Simulation summary

Compound	Space group	System	Theory	Result
WRhPt<sub>3</sub>Ni	#63	(110) facet, d<sub>slab</sub> = 8.1 Å	HSE06	density of electronic states g(E) within roughly 0.2 eV on either side of the Fermi level 0.419 states/eV per atom; spin polarisation in the vicinity of the Fermi level -0.54 %; maximum atom-resolved spin moment 1.376 μ_B
Zr<sub>2</sub>PdSi<sub>2</sub>	#71	(100) facet, d<sub>slab</sub> = 5.7 Å	SG4	density of electronic states g(E) within roughly 0.2 eV on either side of the Fermi level 0.685 states/eV per atom
BaMnFeP<sub>2</sub>	#119	-	HSE06	density of electronic states g(E) within roughly 0.2 eV on either side of the Fermi level 0.305 states/eV per atom; spin polarisation in the vicinity of the Fermi level 54.26 %; maximum atom-resolved spin moment 3.844 μ_B
Ta4NbGe3	I4/mcm	(010) surface, 10.1 Å film	PBEsol	density of electronic states g(E) within roughly 0.2 eV on either side of the Fermi level 0.775 states/eV per atom